First-principles data

| compound | symmetry | functional | largest electro-optic tensor element rij [pm/V] | maximum electro-optic figure of merit n³r [pm/V] | largest n³r divided by the dielectric constant along the field [pm/V] |
|---|---|---|---|---|---|
| GaAl2Sb3 | Cc, No. 9 | r2SCAN and r2SCAN+rVV10 | 3.14 | 122 | 9.56 |
| La2AgAlS5 | Cmc21, No. 36 | r2SCAN | 1.56 | 28.5 | 1.50 |